Calculated properties

r2SCAN+rVV10 run on monoclinic ZnMnCr2F8(100) surface (C2/m), 6.8 Å thick layer (remark: not the ground state) finished: total magnetic moment per atom = 1.08 Bohr magnetons per atom
HSE06 run on monoclinic Co2TeO3Cl2 (P21/m) finished: total magnetic moment per atom = 0.75 Bohr magnetons per atom
HSE06 run on trigonal ReLiNaI6 (P312) (remark: not the ground state) finished: total magnetic moment per atom = 0.33 Bohr magnetons per atom
PBEsol run on GaPd2Mn, (100) slab, ~8 Å thick ({110} of the parent tetragonal lattice) finished: total magnetic moment per atom = 1.08 Bohr magnetons per atom
LDA run on KIrF6 (potassium hexafluoroiridate(V)), (11-20) slab, ~8 Å thick, indexed on the ordered crystal's axes finished: total magnetic moment per atom = 0.25 Bohr magnetons per atom
r2SCAN run on monoclinic AlNi2Pt6(001) surface (C2/m), 7.7 Å thick layer finished: total magnetic moment per atom = 0.31 Bohr magnetons per atom
PBEsol run on Eu2PtCuAl4 (Pm) finished: total magnetic moment per atom = 1.75 Bohr magnetons per atom
PBEsol run on Rb3CrH6 (Fm-3m), (110) surface, 9.3 Å film finished: total magnetic moment per atom = 0.30 Bohr magnetons per atom
BEEF-vdW run on orthorhombic Cu4Co10VTa (Cmmm) (remark: doubtful) finished: total magnetic moment per atom = 0.66 Bohr magnetons per atom
r2SCAN run on tetragonal Al2RhFe(110) surface (P4/mmm), 8.2 Å thick layer finished: total magnetic moment per atom = 0.57 Bohr magnetons per atom
PBEsol run on hexagonal MnTiSb(11-20) surface (P63/mmc), 9.0 Å thick layer (remark: doubtful) finished: total magnetic moment per atom = 0.69 Bohr magnetons per atom
PBEsol run on ZnCoMn2, (110) slab, thickness ≈ 8 Å, Hg substituted for the outermost Zn (remark: doubtful) finished: total magnetic moment per atom = 0.91 Bohr magnetons per atom
WC run on monoclinic Mn2HfMg3N6 (C2/m) (remark: not the ground state) finished: total magnetic moment per atom = 0.50 Bohr magnetons per atom
optPBE-vdW run on orthorhombic ZrFe2SrO6(110) surface (Pmn21), 8.8 Å thick layer (remark: not the ground state) finished: total magnetic moment per atom = 0.80 Bohr magnetons per atom
HSE06 run on tetragonal FeScGe (I4/mmm) finished: total magnetic moment per atom = 0.47 Bohr magnetons per atom
r2SCAN run on tetragonal Co5Ir4 (I4/mmm) finished: total magnetic moment per atom = 1.11 Bohr magnetons per atom
r2SCAN-L run on cubic CuCo3O (Pm-3m) finished: total magnetic moment per atom = 0.80 Bohr magnetons per atom
HSE06 run on Fe3Al (triiron aluminide), (10-10) slab, ~9 Å thick ({10-10} of the parent hexagonal lattice), outermost Fe replaced by Mn finished: total magnetic moment per atom = 2.07 Bohr magnetons per atom
LDA run on monoclinic Ru2SrBaTe2O12 (C2) finished: total magnetic moment per atom = 0.22 Bohr magnetons per atom
HISS run on orthorhombic GdSeO3Cl (Pnma) finished: total magnetic moment per atom = 1.17 Bohr magnetons per atom
r2SCAN run on Ni5Ge (Cmmm), (100) surface, 7.1 Å film finished: total magnetic moment per atom = 0.35 Bohr magnetons per atom
BLYP run on Ni3Fe7, (100) slab, t_film ≈ 13 Å, surface ∥ parent {110}_cubic, outermost Fe → Ru finished: total magnetic moment per atom = 1.63 Bohr magnetons per atom
LDA run on tetragonal UBi2 (uranium dibismuthide) (P4/nmm), (100) surface plane, 11.0 Å thick layer (remark: not the ground state) finished: total magnetic moment per atom = 0.63 Bohr magnetons per atom
PBEsol run on tetragonal Al3Co2(001) surface (I4/mmm), 14.1 Å thick layer finished: total magnetic moment per atom = 0.24 Bohr magnetons per atom